DFT results

Task: estimate the DFT-r2SCAN result for Ga2 N2 Sr1 (space group R-3m, no. 166).
Answer: calculated band gap 1.19 eV

Task: estimate the DFT-r2SCAN result for Fe2 Mn1 S4 (space group Imma, no. 74).
Answer: net magnetic moment 0.65 μB per atom